First-principles data

r2SCAN+rVV10 run on ZrO2 in the tetragonal P42/nmc structure with Sc replacing 6.25% of the cations, charge-balanced by vacancies on 1.56% of the O sites, in-plane cell vectors of the polar phase's (111) plane scaled by -3% biaxial strain, own orientation of lowest energy, one special quasi-random Zr30Sc2O63 cell (remark: the tetragonal cell is distorted, and is tetragonal only on average) finished: mean Born effective charge of Sc = 3.99 e, mean Born effective charge of Zr = 5.28 e, mean Born effective charge of O = -2.64 e
r2SCAN+rVV10 run on polar orthorhombic (Pca21) HfO2 with Sc on 6.25% of the cation sites and compensating vacancies on 1.56% of the O sites, (001) film at 0% biaxial strain, one quasi-random Hf30Sc2O63 cell finished: mean Born effective charge of Sc = 3.90 e, mean Born effective charge of Hf = 5.17 e, mean Born effective charge of O = -2.59 e
r2SCAN+rVV10 run on polar orthorhombic (Pca21) Hf0.5Zr0.5O2 with Sc on 6.25% of the cation sites and compensating vacancies on 1.56% of the O sites, (111) film at +1% biaxial strain, one quasi-random Hf15Zr15Sc2O63 cell finished: mean Born effective charge of Sc = 3.92 e, mean Born effective charge of Hf = 5.21 e, mean Born effective charge of Zr = 5.30 e, mean Born effective charge of O = -2.63 e